## the reaction Rh(cyclo[CCHCHCHCH])(cod)* → Rh(cod)* + cyclo[CCHCHCHCH]* on Rh(100), cod: 1,5-cyclooctadiene
harmonic transition-state theory on optB88-vdW//rev-vdW-DF2 results
remark: the same calculation in rev-vdW-DF2 missed its lab check on barriers; an adsorbate's ring lies on the surface, and has nearly left its metal
log10(k$_1$/s⁻¹), forward step, T = 200 °C: 6.4
log10(k$_1$/s⁻¹), forward step, T = 300 °C: 7.6
log10(k$_1$/s⁻¹), forward step, T = 400 °C: 8.4

## TiSi$_2$ [Fddd, #70], random substitution of titanium by tungsten, Ti-site fraction 19%, overall site fraction 6.2/100, no phonons, direction-averaged
r2SCAN + Kubo-Greenwood on PBEsol geometries results
remark: the extrapolation to zero broadening is over 20% unsure
residual electrical resistivity: 36.6 micro-ohm cm
residual electrical resistivity normalized by defect concentration: 5.9 μΩ cm per % of sites

## amorphous gallium-zinc oxide (1:2 Ga:Zn), Zn atom (bonded to 4 O; 3.77 Å from the defect) (the higher in coupling of 2 such) at an O vacancy with one H 3.8 Å away (charge -1; as H on metal; the missing O was bonded to 2 Ga and 1 Zn; the metals nearest to the vacant site are Zn at 1.7 Å, Ga at 1.8 Å, Zn at 2.1 Å, Zn at 2.4 Å and Zn at 2.8 Å)
HSE06 on r2SCAN geometries results
remark: such values missed their lab check; a learned potential made the glass; metals trap two of the electrons, and in HSE06 such forms are almost never as stable as charge +1
⁶⁷Zn quadrupole coupling constant (C_Q): 37.0 MHz

## interstitial Cl in amorphous In-Ga-Zn oxide (In:Ga:Zn = 1:1:2), at a site where it rests at charge -1 as a chloride ion, with Cl bonded to Zn at 2.42 Å, Ga at 2.54 Å, Zn at 2.61 Å, Fermi level at the conduction band minimum, against ½Cl2
r2SCAN results
remark: a learned potential made the glass; not checked against measurements; one site in one model; includes a lasting rearrangement of the glass
E^f (q = -1): -0.65 eV

## Co [P63/mmc], interstitial Co at the basal ⟨a⟩ edge dislocation, Burgers vector 1/3⟨11-20⟩, line along ⟨1-100⟩, glide plane (0001), one defect per 8.7 Å of line
RPBE results
remark: the same calculation in r2SCAN missed its lab check in other metals; may not be converged with the cell's size
E$_b$ to the dislocation, positive if attractive: 2.44 eV

## O vacancy in amorphous Al–Sn–Zn–O with a cation ratio Al:Sn:Zn of 1:2:4, 3-site average, 2 Sn + 1 Zn around O
HSE06 results
remark: a learned potential made the glass; probably too shallow; leaves out levels buried in the valence band
occupied Kohn–Sham defect level relative to the CBM, q = 0: -1.70 eV

## polar orthorhombic (Pca21) Hf0.25Zr0.75O2 with Ti on 6.25% of the cation sites, stress-free, one quasi-random Zr23Hf7Ti2O64 cell
r2SCAN results
remark: not checked against measurements
bulk modulus (Voigt–Reuss–Hill average): 173 GPa
arithmetic mean of the Voigt and Reuss shear moduli: 101 GPa

## FE PbZr$_{0.5}$Ti$_{0.5}$O$_3$ (tetragonal, P4mm, (001) orientation) contacted on both sides by TiC(001) electrodes shorted together, 16 cation planes thick, ending in (Zr,Ti)O2 below and PbO above, ordered alloy, rock-salt TiC strained to fit the film, abrupt single-domain model
TASK on r2SCAN+rVV10 geometries results
remark: not checked against measurements; the electrode is strained by up to 7.7%; carriers spilled into the film in r2SCAN+rVV10, so barriers and fields reflect a pinned band edge, not the interface; such voltages were far off in lab checks, mostly with the wrong sign
built-in voltage V$_{bi}$ (top minus bottom electron barrier, D = 0): 0.20 V

## m-ZrO$_2$, carbon dopant on an oxygen site next to a germanium dopant on a zirconium site, most stable geometry for each charge state
HSE06 results
remark: not checked against measurements
variation in defect formation energy with Fermi level at the top of the valence band, charge state +2, isotropic volume change of -1.5%: 118 meV
variation in defect formation energy with Fermi level at the top of the valence band, charge state +2, isotropic volume change of +1.5%: -149 meV
ΔE$_{form}$ (-2% biaxial strain, (001) plane, q = +2, E$_F$ at VBM): -280 meV
ΔE$_{form}$ (+2% biaxial strain, (001) plane, q = +2, E$_F$ at VBM): -62 meV
ΔE$_f$ (q = +2, E$_F$ = E$_{VBM}$) at -1% strain under uniaxial stress along [100]: -85 meV
ΔE$_f$ (q = +2, E$_F$ = E$_{VBM}$) at +1% strain under uniaxial stress along [100]: 76 meV

## C [Fd$\bar{3}$m, #227], magnesium on a lattice site next to a carbon interstitial, charge state -1, total spin 1/2, point group approx. Cs
DD-PBE0 on HSE06 geometries results
total spin population on the C atoms: 1.00 electrons
total spin population on the Mg atoms: 0.00 electrons

## Rh(CH$_2$CHCH$_2$)(CH$_2$CHCH) on Al/Rh-terminated RhAl(110) in the presence of preadsorbed iodine (3.0 × 10¹⁴ atoms/cm²), slab cell with a surface area of 1.01 nm²
rev-vdW-DF2 results
remark: this method missed its lab check on clean surfaces
formation energy relative to Rh(s), CH$_4$(g) and H$_2$(g): 5.34 eV
adsorption energy difference from the bare surface (positive if weaker): 0.30 eV

## GaAs, carbon dopant on an arsenic site next to an arsenic vacancy, q = -1, S = 1/2, approximately C1 symmetry
DD-PBE0 on HSE06 geometries results
remark: this charge is never the stable one
total spin population on the As atoms: 0.35 electrons
total spin population on the C atoms: 0.00 electrons
total spin population on the Ga atoms: 0.65 electrons

## gas-phase dissociative ionization of Mo(CO)5(py) forming pyridine⁺ and neutral Mo(CO)5 plus 2 e⁻, py: pyridine
r2SCAN-D4//ωB97X-D3(BJ) results
remark: not checked against measurements
thermodynamic threshold (T = 0 K): 10.26 eV

## OCH$_3$-terminated α-cristobalite SiO$_2$(101) (4.9 OCH$_3$/nm²), C atom (in CO; bonded to O, and to O and C of the surface) of reacted CO (turned into C2H3O (with CH3 from the slab, on O)), areal coverage of 0.61 per square nanometer
r2SCAN on r2SCAN+rVV10 geometries results
remark: other products may be lower; less sure, as electrons probably drifted into a level that the hole pulls down
Bader charge of C with the core hole (hole charge included): 0.51 e
Bader electron gain ΔN of the adsorbate in response to core ionization (overestimates the transferred charge): 1.23

## O-precovered Ru(10$\bar{1}$5) (8.9 O per nm²) with adsorbed COOH, slab cell with a surface area of 1.35 nm²
rev-vdW-DF2 results
remark: this method missed its lab check on clean surfaces; the search may have missed a lower arrangement of the layer
formation energy referenced to gas-phase H$_2$O, CH$_4$ and H$_2$: 1.49 eV
adsorption energy difference from the bare surface (positive if weaker): 0.73 eV

## gaseous ZnEt(OSiMe3), name: ethyl(trimethylsiloxo)zinc
binary-encounter-Bethe (BEB) theory on Hartree-Fock orbitals with an ωB97M-V threshold results
remark: not checked against measurements
10 eV total electron ionisation (EI) cross-section: 0.0600 Å²

## Si-O bond-breaking step in wet etching of SiO$_2$ (modeled by the Si(OSiH$_3$)(OH)$_2$-OSiH$_3$ cluster) by liquid water, associative route in pure H₂O, 6 explicit waters in addition to the reactants
ωB97M-V/SMD//B3LYP-D4 results
remark: this method missed its lab check
gas-phase electronic term ΔE‡_gas of the Gibbs energy of activation at 25 °C: -9.9 kJ/mol
contribution of implicit solvation to the free energy of activation at 25 °C: 17.5 kJ/mol
ZPE part of the Gibbs barrier (25 °C): 8.5 kJ/mol
thermal enthalpy contribution to ΔG‡ at 25 °C: -7.3 kJ/mol
entropy term (-TΔS) of the free energy barrier at 25 °C: 68.1 kJ/mol

## monolayer PtSe2 on a polar monolayer of CuBiP2S6, √3×√3 on 1×1 cells, rotated by 30°, the polar layer strained to fit, the polar layer's dipole away from PtSe2, which lies on its side without the Cu
rev-vdW-DF2 results
remark: not checked against measurements
PtSe$_2$ VB edge position relative to E$_{vac}$ below the polar layer: -5.533 eV
energy of the PtSe$_2$ conduction band minimum minus that of the polar layer: 0.026 eV
PtSe$_2$ conduction band edge position versus the vacuum level outside the polar layer's bottom surface: -4.263 eV

## clean (0001)-oriented α-Al$_2$O$_3$ surface, surface O atom (bonded to 3 Al, and to Ta of the adsorbate; 0.2 Å above the adsorbate-free surface's top heavy atom) beside intact adsorbed Ta(NtBu)(NEt2)3, areal coverage of 0.73 per square nanometer
PBEsol ΔSCF on r2SCAN+rVV10 geometries results
remark: its lab check passed, but had no case like this; partly dissociated, with a bond stretched by over 18%
O 1s BE (vs. E$_{vac}$ of the adsorbate-free surface, one-point calibration to experiment): 535.82 eV
O 1s binding energy shift relative to the substrate peak: 0.35 eV

## SiO$_2$/GaN(1$\bar{1}$00), Ga atom (bonded to 3 N at 1.97 to 2.07 Å and 1 Ga at 2.65 Å; 1.9 Å from the defect's centre; 4.5 Å into the GaN from the interface) (the lower in binding energy of 2 such) at an N vacancy (charge -1; 3.4 Å into the GaN from the interface) in a stack
PBEsol ΔSCF on HSE06 geometries results
remark: atoms' shifts narrowly missed their lab check; one small model of the interface
Ga 2p binding energy shift with respect to the same atom without the defect: -0.89 eV
initial-state contribution to the Ga 2p core-level shift relative to the same atom without the defect: -0.44 eV
Ga 2p ΔBE, final-state part (with defect minus without, same atom): -0.45 eV

## additional cobalt atom in the amorphous Zn$_2$SiO$_4$ matrix, charge q = +2, average of all cells
PBEsol on r2SCAN geometries results
remark: not checked against measurements; a learned potential made the glass
overall barrier to travel 10 Å from the most stable position: 1.67 eV

## In-doped MgZnO$_2$ (Pmc2₁), 6.25% In_Zn, 1.3×10²¹ cm⁻³, periodically doped ordered alloy, neutral impurities, r2SCAN cell parameters from before doping, excluding SOC
LAK on r2SCAN geometries results
remark: the same calculation in HSE06 missed its lab check
E$_F$ − E$_V$: 3.662 eV
increase in the optical absorption threshold energy: 0.820 eV
m*$_e$,opt: 0.519 m₀
unscreened plasma energy ħω_p: 1.88 eV

## Si on Ga's site with added H near the interface of Si3N4 on the polar faces of GaN, in the GaN, 0.8 Å away from interface 1 with Si$_3$N$_4$, gallium face (0001)
HISS results
remark: one site in one model; its depth differs with its charge; not checked against measurements
hydrogen binding energy referenced to the free atom (Fermi energy at the GaN valence-band maximum, positive if favourable): 5.20 eV
binding energy relative to an isolated H atom with the Fermi level at midgap of GaN (positive = bound): 3.17 eV

## amorphous indium-zinc oxide (1:1 In:Zn), O atom (bonded to 2 In and 1 Zn; 1.82 Å from the defect) at interstitial H (charge -1; as a hydroxyl; nearest metals Zn at 2.5 Å, Zn at 2.6 Å, Zn at 2.7 Å, In at 2.9 Å and Zn at 3.2 Å)
HSE06 on r2SCAN geometries results
remark: such values missed their lab check; a learned potential made the glass; it may ionize in a larger cell; metals trap two of the electrons, and in HSE06 such forms are almost never as stable as charge +1
¹⁷O quadrupolar coupling constant C_Q: 3.45 MHz

## thermal ALD of HfSi on Si-terminated HfSi(210) (axes b < c < a) from Hf(N(CH3)2)3Cp, then SiH2I2, doses: 10 Pa for 2 s then 100 Pa for 10 s, with 5 s purges
a mean-field microkinetic model on rev-vdW-DF2 (worse than guessing on published processes) results
remark: this model missed its lab check; the model has no sink for the precursor's carbon, so any that stays limits growth; no growth of HfSi, with solid C favoured; that may be false, as this functional puts deposition too far uphill
net number of Hf atoms deposited per unit area per cycle at 100 °C: 0.00 atoms/nm²
net number of Si atoms deposited per unit area per cycle at 100 °C: 0.00 atoms/nm²

## wurtzite Al$_{0.67}$Sc$_{0.33}$N (0001) film on a Mo(110) bottom contact and under an Al(111) top contact, electrodes shorted, 8 cation planes thick, ordered alloy with zigzag chains of the rarer cation, bcc Mo and fcc Al strained to fit the film, abrupt single-domain model, polarized toward the top interface
HSE06 band edges on the r2SCAN+rVV10 line-up results
remark: this method missed its lab check
electron Schottky barrier height with polarization pointing away from the interface: 1.36 eV
electron barrier Φ$_e$ at the interface with positive bound polarization charge: 1.44 eV
φ$_{Bp}$ at the interface where P points from the electrode into the film: 2.86 eV
hole Schottky barrier height with polarization pointing toward the interface: 2.78 eV

## SiO$_2$/4H-SiC(1$\bar{1}$00) interface, C atom (bonded to 4 Si at 1.84 to 1.92 Å; 3.1 Å from the defect's centre; 1.9 Å into the 4H-SiC from the interface) at a C vacancy (charge +2; 3.7 Å into the 4H-SiC from the interface) in a stack
HSE06 ΔSCF results
remark: atoms' shifts narrowly missed their lab check; one small model of the interface
C 1s binding energy shift with respect to the same atom without the defect: 1.13 eV

## B on a Si site at the Si-terminated NiSi$_2$(111)/N-terminated TiN(111) coincidence interface, lowest-energy site, one solute atom per 0.88 nm², 7:12 surface unit cell match, twist angle 10.9°, TiN strain -2.8% and -2.8%
r2SCAN results
remark: an idealized interface, with no sites tried inside the TiN
d$_{min}$(B-N) at the B solute: 1.33 Å
d$_{min}$(B-Ni) at the B solute: 1.81 Å
net Bader charge of the B solute: 1.07 e
atomic volume of the B solute (Voronoi): 13.3 Å^3

## bilayer of MoSiGeN4 (N-Si-N-Mo-N-Ge-N from the bottom) on MoSi2N4 in AbBcBbA CaAbAaC stacking, atomic planes listed from the bottom, A/B/C for anions, layers strained to share one in-plane unit cell
rev-vdW-DF2 results
remark: not checked against measurements
energy relative to AbBcBbA BcCaCcB stacking: 0.03 meV per unit cell
vertical distance between the nearest atomic planes of adjacent layers: 2.991 Å
potential step ΔV (upper minus lower vacuum): -722.9 mV
wavenumber of the rigid-layer shear mode: 17.2 cm-1
rigid-layer breathing mode frequency: 31.1 cm-1

## dual cation-doped m-Hf$_{0.5}$Zr$_{0.5}$O$_2$ (P21/c) with La on 6.25% and Gd on 6.25% of cation sites and charge-compensating vacancies on 3.12% of O sites, fully relaxed, single Hf$_{14}$Zr$_{14}$La$_2$Gd$_2$O$_{62}$ SQS
r2SCAN+rVV10 results
ECN of La: 6.4
mean interatomic distance from La to its bonded neighbors: 2.402 Å
ECN of Hf: 6.5
mean interatomic distance from Hf to its bonded neighbors: 2.124 Å
ECN of Zr: 6.4
mean interatomic distance from Zr to its bonded neighbors: 2.136 Å

## anatase (TiO$_2$), aluminum dopant on a titanium site, total magnetic moment 1 μB for q = 0 and 0 μB for q = -1
HISS results
remark: the same atoms are lower as another defect; such values missed their lab check
structural relaxation energy of the q = 0 state from the atomic positions of the q = -1 state: 1.54 eV
Huang-Rhys parameter for charge state 0, from the relaxed geometry of charge state -1: 31
effective phonon energy ħΩ in charge state 0, along the 0/-1 configuration coordinate: 45 meV
structural relaxation energy of the q = -1 state from the atomic positions of the q = 0 state: 1.77 eV
Huang-Rhys parameter for charge state -1, from the relaxed geometry of charge state 0: 31
effective phonon energy ħΩ in charge state -1, along the 0/-1 configuration coordinate: 54 meV

## HfSiO4 [I41/amd], P on Si's site next to Si on Hf's site, charge 0, spin 1/2, about C1 symmetry, nucleus: O with 2 Si at 1.66 to 1.78 Å and 1 Hf at 2.36 Å, 1.78 Å from the atom with the most spin
HSE06 results
p-orbital spin population in the atom's PAW sphere: 0.036 electrons